HSE06 ΔSCF on r2SCAN+rVV10 geometries predicts that an Al atom (bonded to 3 Cl, and to O of the surface) of intact adsorbed AlCl3 on amorphous Al2O3 with a surface OH density of 7.2 nm⁻² (coverage 0.90 per nm²) (remark: not checked against measurements; one small patch, and a learned potential made the glass; the surface is metastable, as it has a lower form; a bond of the surface opens) has a core-level Al 2p3/2 binding-energy shift (relative to Al bonded to 3 Cl in gaseous AlCl3) of -2.64 eV. RPBE ΔSCF on r2SCAN+rVV10 geometries predicts that a surface Al atom (bonded to 6 Ru and Al, and to 2 F of the adsorbate; 0.2 Å above the adsorbate-free surface's top heavy atom) beside reacted WF6 (split into F4W (on Al and Ru) and 2 × F (on Al and Ru)) on bare RuAl(110) (coverage 1.00 per nm²) (remark: its lab check passed, but had no case like this; other products may be lower) has a core-level Al 2p3/2 binding-energy shift (relative to the substrate's own line) of 1.30 eV. PBEsol ΔSCF on r2SCAN+rVV10 geometries gives a surface Al atom (bonded to 6 Ni and 2 Al, and to Cl of the adsorbate; 0.2 Å above the adsorbate-free surface's top heavy atom; one of 2 alike) beside intact adsorbed AlMeCl2 on bare NiAl(110) (coverage 1.08 per nm²) (remark: its lab check passed, but had no case like this) a core-level Al 2p3/2 binding-energy shift (relative to the substrate's own line) of 0.45 eV. PBEsol ΔSCF on r2SCAN+rVV10 geometries predicts that an Al atom (bonded to 3 C, and to N of the surface) of intact adsorbed AlMe3 on clean AlN(10-10) (coverage 1.08 per nm²) (remark: its lab check passed, but had no case like this; at best metastable, as a reacted form is lower) has a core-level Al 2p3/2 binding-energy shift (relative to the substrate's own line) of 0.24 eV.